According to rVV10, C10H2Cl2O2S2 [P21/c] (remark: without LO-TO splitting) has a highest optical phonon frequency at Γ of 3162 cm-1. At the DFT-PBEsol level, H-type La₂Si₂O₇ [P1̄, No. 2] (under uniaxial strain of +1.5% in the [010] direction, other dimensions fixed) (remark: without LO-TO splitting) shows a highest optical phonon frequency at Γ of 998 cm-1. According to PET-OMAD-S (machine-learned potential), Cd₆Hg₂Se₅Te₃ [P3m1, No. 156] (remark: without LO-TO splitting) has a highest optical phonon frequency at Γ of 186 cm-1. According to PET-OMat-S (machine-learned potential), Ti₂CoZn [P4/mmm, No. 123] (remark: without LO-TO splitting) has a highest optical phonon frequency at Γ of 262 cm-1.